Within r²SCAN, a neutral tantalum vacancy (V_{Ta}) in tetragonal Zn2Cu3Ta (space group P4/mmm, tetragonal) (24-atom cell) is found to have a mean outward shift of the defect site's first shell of neighbours of -0.073 Å and a largest shift of a host atom of 0.110 Å.
Mn2Ni12AlCd (space group I4/mmm) was studied in GGA-PBEsol, where its formation energy equals -0.12 eV per atom.